DFT results

When Na6CS (R-3m) is calculated with TPSS, the density of states within about 0.2 eV of the Fermi level is 0.152 states/eV per atom.
We ran MS2 on SnCuBaTe4 (I-4) and found that its density of states within about 0.2 eV of the Fermi level is 0.554 states/eV per atom.
When IrRu (P-6m2) (ε_biax = -2.4% in the (0001) plane) is calculated with GGA-PBE, the density of states within about 0.2 eV of the Fermi level is 0.983 states/eV per atom, the mean Fermi velocity is 5.299 10⁵ m/s and the mean in-plane stress, positive in tension is -18.50 GPa.
We ran DFT-LDA on WZrC2 (P-6m2) and found that its density of states within about 0.2 eV of the Fermi level is 0.642 states/eV per atom and its mean Fermi velocity is 3.097 10⁵ m/s.
When NiMn3O (P4/mmm) is calculated with GGA-PBEsol, the density of states within about 0.2 eV of the Fermi level is 1.173 states/eV per atom, the spin polarisation near the Fermi level is 33.32 % and the largest spin moment on one atom is 3.258 μB.
We ran WC+SOC on TaVMo (P3m1) and found that its density of states within about 0.2 eV of the Fermi level is 1.089 states/eV per atom and its mean Fermi velocity is 3.711 10⁵ m/s.
When PtNi7 (Fm-3m) is calculated with LAK, the density of states within about 0.2 eV of the Fermi level is 0.926 states/eV per atom, the spin polarisation near the Fermi level is -69.64 % and the largest spin moment on one atom is 0.951 μB.
When FeNi5 (P-3m1) (+2.4% uniaxial strain along [0001]) is calculated with GGA-PBE, the density of states within about 0.2 eV of the Fermi level is 1.376 states/eV per atom, the spin polarisation near the Fermi level is -74.29 %, the largest spin moment on one atom is 2.537 μB, the energy relative to the unstrained cell is 5.734 meV/atom and the uniaxial stress, positive in tension is 7.228 GPa.